According to r2SCAN meta-GGA, Sr₂NpO₂N₂ (I4/mmm) has an electrons per atom (filled shells, Np 6d) of 1.9, a band centre from the valence band top (filled shells, Np 6d) of -3.85 eV, an electrons per atom (filled shells, Np 5f) of 3.8, a band centre from the valence band top (filled shells, Np 5f) of -1.78 eV, an electrons per atom (filled shells, O 2p) of 5.0 and a band centre from the valence band top (filled shells, O 2p) of -3.04 eV. At the r2SCAN meta-GGA level, SrAu4Al8Si (I4/mmm) shows an electrons per atom (filled shells, Au 5d) of 9.5, a band centre from the Fermi level (filled shells, Au 5d) of -6.18 eV, an electrons per atom (filled shells, Al 3p) of 2.2, a band centre from the Fermi level (filled shells, Al 3p) of -3.82 eV, an electrons per atom (filled shells, Si 3p) of 3.4 and a band centre from the Fermi level (filled shells, Si 3p) of -3.14 eV. At the r²SCAN+rVV10 level, C₉H₁₀N₆O₉Zn (P1̄) shows an electrons per atom (filled shells, N 2p) of 2.8, a band centre from the valence band top (filled shells, N 2p) of -5.48 eV, an electrons per atom (filled shells, H 1s) of 0.6 and a band centre from the valence band top (filled shells, H 1s) of -6.25 eV. According to r2SCAN meta-GGA, cubic double perovskite Ba₂YBiO₆ has an electrons per atom (filled shells, Bi 6p) of 1.1, a band centre from the valence band top (filled shells, Bi 6p) of -3.60 eV, an electrons per atom (filled shells, O 2p) of 5.1 and a band centre from the valence band top (filled shells, O 2p) of -1.43 eV. At the r²SCAN+rVV10 level, TaNi₂Te₂ (Pnma) shows an electrons per atom (filled shells, Ni 3d) of 8.8, a band centre from the Fermi level (filled shells, Ni 3d) of -2.39 eV, an electrons per atom (filled shells, Ta 5d) of 4.0, a band centre from the Fermi level (filled shells, Ta 5d) of -3.06 eV, an electrons per atom (filled shells, Te 5s) of 1.8 and a band centre from the Fermi level (filled shells, Te 5s) of -11.83 eV. According to r²SCAN+rVV10, Dy₃NTe₃ (P2₁/c) has an electrons per atom (filled shells, Te 5p) of 4.6 and a band centre from the valence band top (filled shells, Te 5p) of -2.19 eV. According to r2SCAN meta-GGA, brannerite-type ZnV₂O₆ has an electrons per atom (filled shells, Zn 3d) of 9.9, a band centre from the valence band top (filled shells, Zn 3d) of -4.45 eV, an electrons per atom (filled shells, V 3d) of 2.9, a band centre from the valence band top (filled shells, V 3d) of -3.48 eV, an electrons per atom (filled shells, O 2p) of 4.8 and a band centre from the valence band top (filled shells, O 2p) of -2.62 eV. According to r2SCAN meta-GGA, La6SnSb (P4/mmm) has an electrons per atom (filled shells, Sn 5p) of 2.9, a band centre from the Fermi level (filled shells, Sn 5p) of -1.80 eV, an electrons per atom (filled shells, Sb 5s) of 1.5, a band centre from the Fermi level (filled shells, Sb 5s) of -9.43 eV, an electrons per atom (filled shells, Sb 5p) of 3.6 and a band centre from the Fermi level (filled shells, Sb 5p) of -2.82 eV. At the r2SCAN meta-GGA level, Mg₃Al₁₁ (Immm) shows an electrons per atom (filled shells, Al 3p) of 2.3 and a band centre from the Fermi level (filled shells, Al 3p) of -3.82 eV. According to r²SCAN+rVV10, C₁₁H₈CdClN₃S (P1̄) has an electrons per atom (filled shells, Cd 4d) of 10, a band centre from the valence band top (filled shells, Cd 4d) of -6.70 eV, an electrons per atom (filled shells, C 2p) of 2.7, a band centre from the valence band top (filled shells, C 2p) of -5.02 eV, an electrons per atom (filled shells, N 2p) of 3.7 and a band centre from the valence band top (filled shells, N 2p) of -3.87 eV. According to r²SCAN+rVV10, TlGa₄I₅ (Immm) has an electrons per atom (filled shells, Tl 6s) of 2.0, a band centre from the valence band top (filled shells, Tl 6s) of -4.77 eV, an electrons per atom (filled shells, Tl 6p) of 1.0, an electrons per atom (filled shells, Ga 4s) of 1.9, a band centre from the valence band top (filled shells, Ga 4s) of -4.01 eV and an electrons per atom (filled shells, Ga 4p) of 1.1. At the r²SCAN+U level, CuGaCrO₄ (C222₁) shows an electrons per atom (filled shells, Cr 3d) of 4.1, a band centre from the valence band top (filled shells, Cr 3d) of -2.23 eV, an electrons per atom (filled shells, O 2p) of 5.0 and a band centre from the valence band top (filled shells, O 2p) of -3.59 eV. According to r2SCAN meta-GGA, BaSiB2Se6 (P1) has an electrons per atom (filled shells, Ba 5p) of 6.0, a band centre from the valence band top (filled shells, Ba 5p) of -12.71 eV, an electrons per atom (filled shells, Si 3p) of 2.3, an electrons per atom (filled shells, B 2p) of 2.3, an electrons per atom (filled shells, Se 4p) of 4.4 and a band centre from the valence band top (filled shells, Se 4p) of -2.51 eV. At the r²SCAN+rVV10 level, In₂Pa₂Se₅ (Cmce) shows an electrons per atom (filled shells, Se 4p) of 4.3 and a band centre from the valence band top (filled shells, Se 4p) of -3.41 eV. According to r²SCAN+rVV10, C10H11ClO2 (P-1) has an electrons per atom (filled shells, C 2p) of 2.8, a band centre from the valence band top (filled shells, C 2p) of -4.78 eV, an electrons per atom (filled shells, H 1s) of 0.7, a band centre from the valence band top (filled shells, H 1s) of -5.28 eV, an electrons per atom (filled shells, O 2p) of 4.5 and a band centre from the valence band top (filled shells, O 2p) of -3.60 eV. According to r2SCAN meta-GGA, Y₆Pd₂Ga (Immm) has an electrons per atom (filled shells, Y 4d) of 2.0, a band centre from the Fermi level (filled shells, Y 4d) of -1.57 eV, an electrons per atom (filled shells, Pd 4d) of 9.2, a band centre from the Fermi level (filled shells, Pd 4d) of -3.76 eV, an electrons per atom (filled shells, Ga 4s) of 1.3 and a band centre from the Fermi level (filled shells, Ga 4s) of -6.21 eV. According to r²SCAN+U, CoMnIO6 (P-31c) has an electrons per atom (filled shells, O 2p) of 5.0 and a band centre from the valence band top (filled shells, O 2p) of -3.52 eV. According to r²SCAN+rVV10, C20H13N3OS (P-1) has an electrons per atom (filled shells, C 2p) of 2.7, a band centre from the valence band top (filled shells, C 2p) of -5.24 eV, an electrons per atom (filled shells, H 1s) of 0.7, a band centre from the valence band top (filled shells, H 1s) of -6.13 eV, an electrons per atom (filled shells, O 2p) of 4.2 and a band centre from the valence band top (filled shells, O 2p) of -4.99 eV. According to r2SCAN meta-GGA, UMoC₂ (Pnma) has an electrons per atom (filled shells, U 6d) of 2.7, an electrons per atom (filled shells, U 5f) of 2.7, a band centre from the Fermi level (filled shells, U 5f) of -1.23 eV, an electrons per atom (filled shells, Mo 4d) of 4.8, a band centre from the Fermi level (filled shells, Mo 4d) of -3.42 eV and an electrons per atom (filled shells, C 2p) of 3.0. According to r2SCAN meta-GGA, YNiRhIn (F-43m) has an electrons per atom (filled shells, Y 4d) of 2.2, a band centre from the Fermi level (filled shells, Y 4d) of -2.69 eV, an electrons per atom (filled shells, Ni 3d) of 8.9, a band centre from the Fermi level (filled shells, Ni 3d) of -1.85 eV, an electrons per atom (filled shells, Rh 4d) of 8.4 and a band centre from the Fermi level (filled shells, Rh 4d) of -2.39 eV. According to r2SCAN meta-GGA, Ba2SrPt7B2 (R-3m) has an electrons per atom (filled shells, Ba 5p) of 5.9, a band centre from the Fermi level (filled shells, Ba 5p) of -13.58 eV, an electrons per atom (filled shells, Pt 5d) of 9.1, a band centre from the Fermi level (filled shells, Pt 5d) of -3.51 eV, an electrons per atom (filled shells, B 2p) of 2.6 and a band centre from the Fermi level (filled shells, B 2p) of -5.25 eV. At the r²SCAN+rVV10 level, C₄H₆O₇Sr (P2₁) shows an electrons per atom (filled shells, H 1s) of 0.5, a band centre from the valence band top (filled shells, H 1s) of -5.95 eV, an electrons per atom (filled shells, C 2p) of 2.2, a band centre from the valence band top (filled shells, C 2p) of -5.48 eV, an electrons per atom (filled shells, O 2p) of 4.8 and a band centre from the valence band top (filled shells, O 2p) of -3.10 eV. According to r2SCAN meta-GGA, AgAu5Ge (P4/mmm) has an electrons per atom (filled shells, Ge 4p) of 3.1 and a band centre from the Fermi level (filled shells, Ge 4p) of -4.52 eV. At the r2SCAN meta-GGA level, Hg (Im-3m) shows an electrons per atom (filled shells, Hg 5d) of 10 and a band centre from the Fermi level (filled shells, Hg 5d) of -6.82 eV.